Computed values

Within r2SCAN+rVV10, CsK2Au3As2 in R-3m is found to have a computed direct gap Eg^dir of 1.16 eV. Within r2SCAN meta-GGA, Mg(N3)2 (magnesium diazide) in P2/m is found to have a magnetic moment per atom of 0.00 μB per atom. Within PBE0, LaSbF6 in Cm is found to have a magnetic moment per atom of 0.00 μB per atom. LuScIrZn in P4/nmm was studied in r2SCAN meta-GGA, where its volume per atom equals 18.4 Å³/atom. AgInGeSe4 in I-4 was studied in HSE06+D3, where its heat of formation equals -0.43 eV/atom. Li5SrO2N in P63/mmc was studied in r2SCAN meta-GGA, where its mass per unit volume equals 2.98 g/cm³, its signed distance to the hull of all other phases (positive above) equals 59 meV/atom and its cohesive energy equals 3.71 eV/atom. BiInO3 (bismuth indate) in R3c was studied in r2SCAN+U, where its magnetic moment per atom equals 0.00 μB per atom. Within r2SCAN+U, AlMoO3 in R32 is found to have a magnetic moment per atom of 0.00 μB per atom. Within GGA-PBE, HoTl in Pm-3m (remark: 4f moments left out) is found to have a magnetic moment per atom of 0.00 μB per atom. Within r2SCAN+rVV10, AgAu4I5 in P-42_1m (element: I) is found to have a principal EFG component Vzz at I of -57.97 10²¹ V/m², an iodine quadrupole asymmetry parameter of 0.70, a CQ(¹²⁷I) of 964.3 MHz and a highest ¹²⁷I NQR frequency of 268.3 MHz. BaCu2As4 in Fddd was studied in HSE06 hybrid DFT, where its computed VBM–CBM gap equals 0.00 eV. MgCd2WO6 in R3 was studied in an optimally tuned hybrid (PBE-based), where its short-range HFX fraction αSR (tuned) equals 24.0 % and its spatial spread of the Wannier orbital on which the hybrid functional is tuned equals 1.08 Å². Within r2SCAN meta-GGA, LaZrAs in I4/mmm (no spin) is found to have a heat of formation of -1.11 eV/atom. Within r2SCAN+rVV10, TlI3 (thallous triiodide) in Pmma is found to have a computed direct gap Eg^dir of 0.56 eV. Gd8O8Br3 in C2/m was studied in r2SCAN+rVV10, where its signed distance to the hull of all other phases (positive above) equals 52 meV/atom and its cohesive energy equals 6.37 eV/atom. Within r2SCAN meta-GGA, K4NiO4 in P-1 is found to have a heat of formation of -1.30 eV/atom. Within r2SCAN meta-GGA, ScAg3 in Pm-3m (no spin) is found to have a mass per unit volume of 8.24 g/cm³, a cohesive energy of 3.22 eV/atom and a total DOS at the Fermi energy of 0.68 per eV per atom. Within G₀W₀@r2SCAN, Li2ZnSi4 in I-4 (start: r²SCAN) is found to have a smallest direct energy gap from single-shot GW with r²SCAN orbitals and eigenvalues of 1.37 eV and a difference between the direct and fundamental band gaps (G0W0 from r2SCAN) of 0.73 eV. Sc3Pt4Al2 in P-62m was studied in r2SCAN meta-GGA, where its volume per atom equals 17.6 Å³/atom. Within GGA-PBE, LiCuFeF6 in P4_2nm is found to have a mass per unit volume of 3.87 g/cm³, a signed distance to the hull of all other phases (positive above) of 27 meV/atom, a cohesive energy of 4.00 eV/atom and a total DOS at the Fermi energy of 0.38 per eV per atom. Within HSE06 hybrid DFT, marcasite FeTe2 in Pnnm is found to have a computed direct gap Eg^dir of 1.47 eV. K2WF7 in C222_1 was studied in r2SCAN+U (remark: the magnetic order is undecided), where its magnetic moment per atom equals 0.10 μB per atom. Within r2SCAN+U, MnAl3O6 in P1 (remark: the magnetic order is undecided) is found to have a magnetic moment per atom of 0.40 μB per atom. ZrNb2B2 in Pmmn (no spin) was studied in r2SCAN meta-GGA, where its volume per atom equals 13.8 Å³/atom. Within GGA-PBE, Sc3TiFe2Si4 in Cm is found to have a mass per unit volume of 4.31 g/cm³, a signed distance to the hull of all other phases (positive above) of 44 meV/atom, a cohesive energy of 5.31 eV/atom and a total DOS at the Fermi energy of 0.89 per eV per atom. Bi2PtO2Br4 in C2/m was studied in r2SCAN+rVV10, where its signed distance to the hull of all other phases (positive above) equals 39 meV/atom. Within GGA-PBE, brannerite CeTi2O6 is found to have a mass per unit volume of 4.82 g/cm³, a signed distance to the hull of all other phases (positive above) of 4 meV/atom and a cohesive energy of 6.92 eV/atom. Within r2SCAN+rVV10, CuMnF4 in Pmc2_1 is found to have a maximum atomic magnetic moment μ_max of 4.11 μB, a magnetization of 0.00 T and a magnetic energy difference ΔE = E_other − EFM (lowest-energy other order) of -25 meV per magnetic atom. A-site-ordered perovskite LaCu3Cr4O12 was studied in r2SCAN meta-GGA, where its magnetic moment per atom equals 0.00 μB per atom. CdZn2Se3 in Cmc2_1 was studied in r2SCAN+rVV10, where its heat of formation equals -0.79 eV/atom. Within GGA-PBE, HfPtSi in F-43m is found to have a magnetic moment per atom of 0.00 μB per atom. SrZrF5 in C2/c was studied in r2SCAN meta-GGA, where its magnetic moment per atom equals 0.00 μB per atom.